Computed values

Q: What does r²SCAN-D4//ωB97X-D3(BJ) give for the gas-phase ion-pair formation e⁻ + GeF4(PMe3) → GeF3(PMe3)⁺ (as loosely held pieces) + F⁻ + e⁻ (remark: not checked against measurements)?
A: The reaction threshold energy from thermochemistry at 0 K is 7.29 eV.